Simulation summary

[DFT (r2SCAN)] Zn7Ti [R-3m]: mean Bader charge on titanium atoms = 1.22 e, mean Bader charge on zinc atoms = -0.17 e
[DFT (r2SCAN)] Ga3Pd2NiSc3 [P-62m]: mean Bader charge on scandium atoms = 1.59 e, mean Bader charge on nickel atoms = -0.86 e, mean Bader charge on palladium atoms = -1.51 e, mean Bader charge on gallium atoms = -0.30 e
[DFT (r2SCAN)] NiMoTiHf [F-43m]: mean Bader charge on hafnium atoms = 1.19 e, mean Bader charge on titanium atoms = 1.25 e, mean Bader charge on molybdenum atoms = -1.23 e, mean Bader charge on nickel atoms = -1.20 e
[DFT (r2SCAN)] Ta3B2 [P4/mbm]: mean Bader charge on tantalum atoms = 0.91 e, mean Bader charge on boron atoms = -1.37 e
[r2SCAN+rVV10] ZrTl2I8 [C2/m]: mean Bader charge on thallium atoms = 0.62 e, mean Bader charge on zirconium atoms = 2.04 e, mean Bader charge on iodine atoms = -0.41 e
[DFT (r2SCAN)] Zn6Co5Mn [Immm]: mean Bader charge on manganese atoms = 0.46 e, mean Bader charge on cobalt atoms = -0.10 e, mean Bader charge on zinc atoms = 0.01 e
[DFT (r2SCAN)] Al9Ag2La3 [Immm]: mean Bader charge on lanthanum atoms = 1.28 e, mean Bader charge on silver atoms = -1.42 e, mean Bader charge on aluminum atoms = -0.11 e
[DFT (r2SCAN)] ZnAuLaGe2 [I-4m2]: mean Bader charge on lanthanum atoms = 1.56 e, mean Bader charge on gold atoms = -0.88 e, mean Bader charge on zinc atoms = 0.20 e, mean Bader charge on germanium atoms = -0.44 e
[r2SCAN+rVV10] C16H6Cu2N16 [P21/c]: mean Bader charge on copper atoms = 1.22 e, mean Bader charge on carbon atoms = 1.19 e, mean Bader charge on nitrogen atoms = -1.40 e, mean Bader charge on hydrogen atoms = 0.16 e
[r2SCAN+U] Fe3Al5O12 [C2/m]: mean Bader charge on iron atoms = 1.85 e, mean Bader charge on aluminum atoms = 2.59 e, mean Bader charge on oxygen atoms = -1.54 e
[DFT (r2SCAN)] Ba2TiSi2O8 [P4bm]: mean Bader charge on barium atoms = 1.67 e, mean Bader charge on titanium atoms = 2.29 e, mean Bader charge on silicon atoms = 3.31 e, mean Bader charge on oxygen atoms = -1.53 e
[DFT (r2SCAN)] V3Ta2C4 [C2/m]: mean Bader charge on tantalum atoms = 1.39 e, mean Bader charge on vanadium atoms = 1.46 e, mean Bader charge on carbon atoms = -1.79 e
[DFT (r2SCAN)] Y3Pt4Sn4 [Immm]: mean Bader charge on yttrium atoms = 1.76 e, mean Bader charge on platinum atoms = -1.30 e, mean Bader charge on tin atoms = -0.02 e
[DFT (r2SCAN)] AlTi7 [Fm-3m]: mean Bader charge on titanium atoms = 0.19 e, mean Bader charge on aluminum atoms = -1.31 e
[r2SCAN+U+rVV10] O2Mn2F9 [C2/c]: mean Bader charge on manganese atoms = 2.27 e, mean Bader charge on oxygen atoms = 0.32 e, mean Bader charge on fluorine atoms = -0.58 e
[DFT (r2SCAN)] RhCaSr2O6 [Fm-3m]: mean Bader charge on strontium atoms = 1.66 e, mean Bader charge on calcium atoms = 1.54 e, mean Bader charge on rhodium atoms = 2.06 e, mean Bader charge on oxygen atoms = -1.15 e
[DFT (r2SCAN)] TaW3Mo8 [Immm]: mean Bader charge on tantalum atoms = 0.70 e, mean Bader charge on tungsten atoms = -0.15 e, mean Bader charge on molybdenum atoms = -0.03 e
[r2SCAN+rVV10] BiGaMg [F-43m]: mean Bader charge on magnesium atoms = 1.51 e, mean Bader charge on gallium atoms = -0.31 e, mean Bader charge on bismuth atoms = -1.20 e
[DFT (r2SCAN)] Zn2NaCs3H8 [P-3m1]: mean Bader charge on cesium atoms = 0.79 e, mean Bader charge on sodium atoms = 0.85 e, mean Bader charge on zinc atoms = 0.63 e, mean Bader charge on hydrogen atoms = -0.56 e
[DFT (r2SCAN)] In4HgZr5 [P4/mmm]: mean Bader charge on zirconium atoms = 0.93 e, mean Bader charge on mercury atoms = -1.15 e, mean Bader charge on indium atoms = -0.87 e
[DFT (r2SCAN)] PrSO4Cl [P21/c]: mean Bader charge on praseodymium atoms = 2.35 e, mean Bader charge on sulfur atoms = 4.11 e, mean Bader charge on chlorine atoms = -0.72 e, mean Bader charge on oxygen atoms = -1.43 e
[DFT (r2SCAN)] Gd3S4 [I-43d]: mean Bader charge on gadolinium atoms = 1.81 e, mean Bader charge on sulfur atoms = -1.36 e
[r2SCAN+rVV10] K2CsBP2 [C2/c]: mean Bader charge on cesium atoms = 0.73 e, mean Bader charge on potassium atoms = 0.79 e, mean Bader charge on boron atoms = -1.14 e, mean Bader charge on phosphorus atoms = -0.59 e
[DFT (r2SCAN)] AlAu2Mg [P63/mmc]: mean Bader charge on magnesium atoms = 1.64 e, mean Bader charge on gold atoms = -1.71 e, mean Bader charge on aluminum atoms = 1.78 e